First-principles data

pristine (10$\bar{1}$0) face of AlN, ordered monolayer of the thiol C6H6S (R-SH → RS* + H*, R = phenyl, H* on a surface anion), 2.59 molecules per nm², 2 per cell
functional: rev-vdW-DF2
mean number of bonds to the surface: 1.5 per molecule
bond length from the molecule's C to the surface's Al: 2.28 Å
mean bond length from the molecule's S to the surface's Al: 2.33 Å

bare Ni(111), ordered monolayer of the phosphonic acid C7H9O3P (R-PO(OH)2 → RPO3H* + ½ H2, R = benzyl), 3.21 molecules per nm², 1 per cell
functional: rev-vdW-DF2
mean number of bonds to the surface: 2 per molecule
mean bond length from the molecule's O to the surface's Ni: 1.99 Å